{"compound": "monoclinic ZrO2", "system": "Vac(O)-Vac(Zr) pair, charge -1, spin 1/2, on the O site with 3 Zr at a mean 2.09 Å, about C1 symmetry, nucleus: Zr with 7 O at 2.02 to 2.29 Å, 2.15 Å from the atom with the most spin", "method": "PBEsol on HSE06 geometries", "remark": "this charge is never the stable one", "⁹¹Zr quadrupole coupling constant C_Q [MHz]": -20.8, "site spin magnetisation (Voronoi-cell integration) [electrons]": -0.012}